Compound & Symmetry & Case & Theory & Remark & IP [eV] \\
\hline
BiSnSbTe$_{4}$ & R3m & 2D form, 2 layers & HSE06 & doubtful & 4.9 \\
GaIn$_{3}$Se$_{3}$S & Pm & 2D form, 1 layer & PBE+D3(BJ) & - & 6.0 \\